{"compound": "GaSe", "space_group": "No. 225", "method": "PBE", "magnetic moment [μ_B/atom]": 0.00}